First-principles data

amorphous 2:1:3 indium-gallium-zinc oxide, O atom (neighbours Ga at 1.84 Å (which has 4 O), Zn at 1.87 Å (4 O), In at 2.19 Å (6 O); 2.65 Å from the defect) at an O vacancy (charge +2; the missing O was bonded to 2 In and 1 Zn; nearest metals In at 2.3 Å, In at 2.5 Å, Zn at 2.8 Å, Ga at 2.9 Å and Ga at 3.0 Å)
functional: r2SCAN ΔSCF
remark: not checked against measurements; a learned potential made the glass; without the cell's charged background, about 0.2 eV higher per unit of positive charge
O 1s core-level binding energy shift relative to the O average in the defect-free film: 0.35 eV